Task: estimate the r²SCAN result for Mn2Ir4AlGe (P4/mmm).
Answer: theoretical band gap 0.0 eV

Task: estimate the r²SCAN result for RbBaI$_{3}$ (Pnma).
Answer: net magnetic moment μ 0.0 μB/atom

Task: estimate the r²SCAN result for Ca4Fe3O9 (Cm).
Answer: formation energy -2.4 eV atom⁻¹

Q: What does r²SCAN give for K$_{2}$Ge$_{4}$Se$_{9}$ (P1)?
A: The mean atomic volume is 29 A^3/atom.

Q: What does r2SCAN+rVV10 give for B$_{7}$O$_{4}$ (P$\bar{3}$m1)?
A: The net magnetic moment μ is 0.0 μB/atom.

Q: What does constrained RPA (on PBEsol's bands without spin) give for NaLaTc$_{2}$O$_{6}$ (Pmn2$_{1}$) (bands: pbesol)?
A: The U_cRPA (frontier d bands) is 2.3 eV, the cRPA Hund's coupling J for the frontier d bands is 0.26 eV, the U_cRPA/W for the frontier d states is 0.73 and the ratio (cost of electron transfer between two ions)/(orbital broadening by hopping) is 1.05.

Task: estimate the a fit to the RPA's screening (on r2SCAN's bands) result for LaBiO2Te (Cmcm).
Answer: inverse range of the dielectric screening 1.29 Å⁻¹

Task: estimate the PBE result for Pb$_{2}$(SO$_{4}$)(S$_{2}$O$_{3}$) (Cm).
Answer: mass density 4.71 g cm⁻³, energy above the convex hull of competing phases 70 meV per atom and cohesive energy 4.29 eV atom⁻¹

Q: What does r2SCAN+rVV10 give for Zr$_{3}$N$_{3}$TeF (Cmcm)?
A: The formation energy is -2.1 eV atom⁻¹.

Task: estimate the r²SCAN result for UIrPtAlSi (P4/nmm).
Answer: energy above the convex hull of competing phases -41 meV per atom and D(E$_{F}$) 0.71 per eV per atom

Task: estimate the r2SCAN+U result for Fe$_{2}$UO$_{6}$ (P$\bar{3}$1m).
Answer: shear modulus of elasticity 81 GPa and elastic modulus 213 GPa

Q: What does r2SCAN+U give for KMo$_{2}$F$_{7}$ (Fm$\bar{3}$m)?
A: The largest local moment is 1.74 Bohr magnetons, the saturation magnetization is 0.00 T and the E(lowest non-FM order) − E(FM) is -94 meV per magnetic atom.

Q: What does HSEsol give for FrKAu$_{2}$Cl$_{6}$ (P2$_{1}$/m)?
A: The net magnetic moment μ is 0.0 μB/atom.

Task: estimate the DD-r2SCANH with spin-orbit coupling result for M'-yttrium orthotantalate.
Answer: energy by which the lowest direct gap exceeds the band gap with the DD-r2SCANH functional 0.42 eV

Q: What does r²SCAN give for Sr$_{2}$Fe$_{4}$CP$_{3}$ (Amm2)?
A: The largest local moment is 2.04 Bohr magnetons, the saturation magnetization is 0.00 T, the modulus of the electron spin polarization P(E$_{F}$) is 0.0 % and the E(lowest non-FM order) − E(FM) is -189 meV per magnetic atom.

Q: What does r²SCAN give for SrW2O7 (I4/mmm)?
A: The net magnetic moment μ is 0.0 μB/atom.

Task: estimate the r²SCAN result for VGa (P4/mmm).
Answer: largest local moment 1.75 Bohr magnetons, saturation magnetization 0.00 T, modulus of the electron spin polarization P(E$_{F}$) 0.0 % and E(lowest non-FM order) − E(FM) -93 meV per magnetic atom

Q: What does r²SCAN give for Y$_{6}$OsInSn (Immm)?
A: The net magnetic moment μ is 0.0 μB/atom.

Q: What does r2SCAN+U give for Mn$_{2}$VO$_{6}$ (P$\bar{1}$)?
A: The theoretical band gap is 1.4 eV.

Task: estimate the r2SCAN+U result for MnPdF6 (P-31c).
Answer: formation energy -2.1 eV atom⁻¹

Q: What does r²SCAN give for PaGe$_{2}$Si (P4/mmm)?
A: The mass density is 9.01 g cm⁻³, the energy above the convex hull of competing phases is 35 meV per atom, the cohesive energy is 5.07 eV atom⁻¹ and the D(E$_{F}$) is 0.59 per eV per atom.

Q: What does HSE06 give for Lu$_{2}$BiO$_{2}$ (I4/mmm)?
A: The theoretical band gap is 0.0 eV.
In the lab, it shows a band gap of 0 eV (ThCr2Si2 type, a metal, no gap).

Task: estimate the r2SCAN+U result for Ba$_{2}$FeF$_{6}$ (I4/mmm).
Answer: mass density 5.34 g cm⁻³ and energy above the convex hull of competing phases 6 meV per atom

Q: What does r²SCAN give for YTh$_{2}$FeSb$_{6}$ (C2)?
A: The net magnetic moment μ is 0.0 μB/atom.